Mn3FeRu2As3 (Amm2) | PBE+rVV10L (remark: doubtful: it includes the strain energy of another functional's geometry) | energy relative to the composition-weighted average of MnFeAs and MnRuAs in their P-62m forms 2.732 meV/atom